Simulation summary

HISS run on platinum arsenide (PtAs) (P6₃/mmc, No. 194), (101̄0)-oriented surface, 10.1-Å-thick slab finished: calculated band-gap energy = 0.0 eV
DFT (PBEsol) run on Ti₃Ir₂NiIn₂Al (010) surface (Amm2, No. 38), 6.3-Å-thick slab finished: work function Φ = 4.5 eV
DFT (r2SCAN) run on intermetallic NbW₄Mo (Cmm2, No. 35) finished: unit cell dimension a = 3.179 Å, lattice parameter b = 4.503 Å, cell parameter along the c axis = 13.54 Å, crystallographic density Dx = 15.84 g/cc, average nearest-neighbor distance ⟨dNN⟩ = 2.732 Å, minimum distance between any two atoms = 2.719 Å
r2SCAN-L run on D022 titanium trialuminide (I4/mmm, No. 139), gold substituting for titanium (AuTi), substituted fraction x = 1/9 finished: mean density of states in a window of roughly ±0.4 eV centred on EF = 0.446 states/eV per atom
DFT (r2SCAN) run on YCuBC (100) surface (P4/nmm, No. 129), 7.1-Å-thick slab finished: surface energy γ = 2.1 J m⁻²
HSEsol run on ZrPt₂Se₅Te (Cm, No. 8), free-standing 2D crystal, 2-layer stack (remark: doubtful) finished: conduction band minimum below the vacuum level = 4.4 eV
HSE06+D3 run on PtSSe (Cm, No. 8) finished: calculated band-gap energy = 0.7 eV
optB86b-vdW run on Mg6In2N (Fm-3m), (111) surface, 20.4 Å film finished: calculated band-gap energy = 0.0 eV
DFT (PBEsol) run on manganese zinc carbide (Mn₂ZnC), slab cut parallel to the (112̄0) plane, thickness ≈ 8 Å, indices referred to the ordered cell, Cr substituted for the outermost Mn finished: average nearest-neighbor distance ⟨dNN⟩ = 2.053 Å, out-of-plane distance between the outermost atoms = 7.156 Å, distance from a substituted site to the nearest host atom in the film = 1.860 Å
DFT (LDA) run on Sc₂S₂BrI, neutral iodine vacancy (VI) in a sheet, supercell of 36 atoms (remark: doubtful) finished: work function Φ = 4.5 eV
MACE-MPA-0 (machine-learned potential) run on cesium rubidium cadmium arsenide (CsRbCd₂As₂) (P4mm, No. 99) finished: bulk modulus = 17 GPa
HSE12s run on rhodium gallium selenide (RhGaSe₃), zinc substituting for gallium (ZnGa) in a sheet, substituted fraction x = 1/4 (remark: doubtful) finished: work function Φ = 6.3 eV
DFT (PBEsol) run on intermetallic MgZr₂ (C2/m, No. 12) finished: mean density of states in a window of roughly ±0.4 eV centred on EF = 0.921 states/eV per atom
DFT (PBEsol) run on Cs₂ReFBr₅ (I4mm, No. 107) (remark: not the ground state) finished: net magnetization = 0.3 μB per atom
DFT (r2SCAN) run on intermetallic MnRhNiGa (F4̄3m, No. 216), neutral rhodium vacancy (VRh), 32-atom supercell, referenced to the pure elements finished: formation energy = 1.3 eV
hybrid DFT (HSE06) run on molybdic anhydride-II, germanium substituting for molybdenum (GeMo), substituted fraction x = 1/8 (remark: doubtful: it includes the strain energy of another functional's geometry) finished: substitutional energy = 5.9 eV